DFT results

α-cristobalite SiO2(101) with 4.9 single silanols per nm², reaction O-H* + SiH3(NSi2H6) → O-SiH2(NSi2H6)* + H2 (first ligand exchange), 1.63 nm² cell
functional: HSE06-D3(BJ)//r²SCAN+rVV10 with a CCSD(T) cluster correction
remark: r2SCAN+rVV10 missed its lab check on barriers
reaction barrier with respect to the adsorbed initial state: 1.62 eV
TS energy relative to isolated reactants: 0.98 eV
reverse activation energy relative to the adsorbed products: 2.44 eV